Simulation summary

## SiGe7 (space group Cm)
r2SCAN results
average distance between Si and its 4 nearest neighbours: 2.416 Å
average distance between Ge and its 4 nearest neighbours: 2.445 Å

## Ba2Zn4Si3GeO14 (space group Pm)
r2SCAN results
average distance between Si and its 4 nearest neighbours: 1.635 Å
average distance between Ge and its 4 nearest neighbours: 1.758 Å

## Ge2SnSiC6 (space group Cm)
r2SCAN results
average distance between Si and its 4 nearest neighbours: 1.875 Å
average distance between Sn and its 4 nearest neighbours: 2.171 Å

## Ni2AlSiGe2 (space group P1, no. 1)
r2SCAN results
average distance between Si and its 4 nearest neighbours: 2.416 Å

## BaZn2SiGeO7 (space group P21/m, no. 11)
r2SCAN results
average distance between Si and its 4 nearest neighbours: 1.635 Å
average distance between Ge and its 4 nearest neighbours: 1.762 Å

## SiGe3O8 (space group Cc)
r2SCAN results
average distance between Si and its 4 nearest neighbours: 1.622 Å
average distance between Ge and its 4 nearest neighbours: 1.739 Å

## BaSiS3 (space group C2/m, no. 12)
HSE06 results
average distance between Si and its 4 nearest neighbours: 2.118 Å

## Cu4Zn2SiGeS8 (space group Amm2, no. 38)
r2SCAN results
average distance between Si and its 4 nearest neighbours: 2.156 Å

## Ba4Mg4Si3Ge (space group Pm)
r2SCAN results
average distance between Si and its 4 nearest neighbours: 2.898 Å
average distance between Ge and its 4 nearest neighbours: 2.921 Å

## Ag2Sn3SiAs6 (space group P1, no. 1)
PBEsol results
average distance between Si and its 4 nearest neighbours: 2.400 Å

## Zn4SnSiGe2P8 (space group Cm, no. 8)
r2SCAN results
average distance between Si and its 4 nearest neighbours: 2.321 Å
average distance between Sn and its 4 nearest neighbours: 2.517 Å

## La2Ni3PtSi2Ge2 (space group I212121, no. 24)
r2SCAN results
average distance between Si and its 4 nearest neighbours: 2.403 Å

## AgSnSiAs3 (space group P1, no. 1)
PBEsol results
average distance between Si and its 4 nearest neighbours: 2.388 Å

## tin silicide (Sn7Si5) (space group Cm, no. 8)
PBEsol results
average distance between Si and its 4 nearest neighbours: 2.586 Å
average distance between Sn and its 4 nearest neighbours: 2.678 Å

## ordered Si0.875Ge0.125 (space group Cm, no. 8)
r2SCAN results
average distance between Si and its 4 nearest neighbours: 2.363 Å
average distance between Ge and its 4 nearest neighbours: 2.388 Å

## barium orthosilicate (space group P21/m, no. 11)
HSE06 results
average distance between Si and its 4 nearest neighbours: 1.636 Å

## Ba4SiGeO8 (space group Pm, no. 6)
HSE06 results
average distance between Si and its 4 nearest neighbours: 1.639 Å
average distance between Ge and its 4 nearest neighbours: 1.755 Å

## CaZrSi2O7 (space group C2)
r2SCAN results
average distance between Si and its 4 nearest neighbours: 1.631 Å

## Ti2SiO6 (space group Cc, no. 9)
PBEsol results
average distance between Si and its 4 nearest neighbours: 1.633 Å
average distance between Ti and its 4 nearest neighbours: 1.806 Å